Calculations on Cd4MgS5 (I-4m2) with hybrid DFT (HSE06) yield a formation energy of -0.94 eV per atom.

Calculations on Pb4CdSe2Te3 (R3m) with DFT (r2SCAN) yield a hole mass (harmonic mean over directions) of 0.235 m_e.

With SOGGA, we obtain for TiZrCl4F2 (I4/mmm) a magnetic moment of 0.24 μB per atom.

Calculations on CoPt3 (Pm-3m) (+1.2% shear strain between [110] and [001]) with hybrid DFT (HSE06) yield a lowest optical phonon at the zone centre (negative if imaginary) of 113.2 cm⁻¹.